Computed values

- tetragonal (P42/nmc) ZrO2 with La on 6.25% of the cation sites and compensating vacancies on 1.56% of the O sites, stress-free, one quasi-random Zr30La2O63 cell: LDA (remark: not checked against measurements) mean optical permittivity 5.53
- gadolinium-doped tetragonal Hf₀.₅Zr₀.₅O₂ (space group P42/nmc) with Gd on 6.25% of its cation sites and compensating vacancies on 1.56% of its O sites, on a (111) polar-phase template at -2% epitaxial strain, in its own energetically favored orientation, one Hf₁₅Zr₁₅Gd₂O₆₃ quasirandom configuration: PBEsol (remark: not checked against measurements; the tetragonal cell is distorted, and is tetragonal only on average) mean optical permittivity 5.23
- tetragonal (P42/nmc) ZrO2, clamped to the polar phase's (001) plane at 0% biaxial strain, in its own lowest orientation: PBEsol (remark: not checked against measurements) mean optical permittivity 5.55
- Ce-substituted Hf₀.₅Zr₀.₅O₂ with the tetragonal P42/nmc structure and an Ce cation fraction of 25%, relaxed lattice parameters and positions (zero stress), one Hf₁₂Zr₁₂Ce₈O₆₄ SQS, no configurational averaging: LDA (remark: not checked against measurements) mean optical permittivity 6.07
- erbium-doped tetragonal Hf₀.₅Zr₀.₅O₂ (space group P42/nmc) with Er on 6.25% of its cation sites and compensating vacancies on 1.56% of its O sites, on a (001) polar-phase template at -2% epitaxial strain, in its own energetically favored orientation, one Hf₁₅Zr₁₅Er₂O₆₃ quasirandom configuration: r2SCAN+rVV10 (remark: not checked against measurements) mean optical permittivity 4.90
- lanthanum-doped tetragonal ZrO₂ (space group P42/nmc) with La on 12.5% of its cation sites and compensating vacancies on 3.12% of its O sites, on a (001) polar-phase template at +2% epitaxial strain, in its own energetically favored orientation, one Zr₂₈La₄O₆₂ quasirandom configuration: r2SCAN+rVV10 (remark: not checked against measurements; the tetragonal cell is distorted, and is tetragonal only on average) mean optical permittivity 4.92
- tetragonal (P42/nmc) HfO2 with Ce on 6.25% of the cation sites, clamped to the polar phase's (111) plane at 0% biaxial strain, in its own lowest orientation, one quasi-random Hf30Ce2O64 cell: PBEsol (remark: not checked against measurements) mean optical permittivity 5.37
- yttrium-doped tetragonal Hf₀.₅Zr₀.₅O₂ (space group P42/nmc) with Y on 6.25% of its cation sites and compensating vacancies on 1.56% of its O sites, on a (001) polar-phase template at 0% epitaxial strain, in its own energetically favored orientation, one Hf₁₅Zr₁₅Y₂O₆₃ quasirandom configuration: r2SCAN+rVV10 (remark: not checked against measurements; the tetragonal cell is distorted, and is tetragonal only on average) mean optical permittivity 4.82
- monoclinic ZrO₂, space group P21/c, with Ca on 3.12% and Nb on 6.25% of cation sites, relaxed lattice parameters and positions (zero stress), one Zr₂₉Nb₂CaO₆₄ SQS, no configurational averaging: LDA (remark: not checked against measurements) mean optical permittivity 5.38
- chromium-doped tetragonal Hf₀.₅Zr₀.₅O₂ (space group P42/nmc) with Cr on 18.8% of its cation sites and compensating vacancies on 4.69% of its O sites, relaxed lattice parameters and positions (zero stress), one Hf₁₃Zr₁₃Cr₆O₆₁ SQS, no configurational averaging: r2SCAN (remark: not checked against measurements; the tetragonal cell is distorted, and is tetragonal only on average) mean optical permittivity 4.94
- o-HfO₂:Zr (Pca2₁, 75% of cations) with the dopants filling successive neighbouring cation planes stacked along [100], Zr₂₄Hf₈O₆₄ supercell, cell shape and volume relaxed to zero stress: r2SCAN+rVV10 (remark: not checked against measurements) mean optical permittivity 4.98
- monoclinic (P21/c) HfO2 with Ti on 25% of the cation sites, stress-free, one quasi-random Hf24Ti8O64 cell: r2SCAN (remark: not checked against measurements) mean optical permittivity 5.04